DFT results

When the Si–vacancy complex (SiGa–VAs) in GaAs (charge +1, spin 1/2, about Cs symmetry, nucleus: As with 4 Ga at 2.44 to 2.50 Å, 6.13 Å from the atom with the most spin, mean of 2 alike) is calculated with hybrid DFT (HSE06) (remark: this charge is never the stable one; the isotropic part lacks core polarization; in a test radical the isotropic part was over 25% off the all-electron value), the arsenic-75 hyperfine tensor eigenvalue with the smallest absolute value is 55.1 MHz, the intermediate-magnitude principal value of the ⁷⁵As hyperfine tensor is 56.5 MHz and the ⁷⁵As hyperfine principal component A_zz (largest in magnitude) is 88.4 MHz.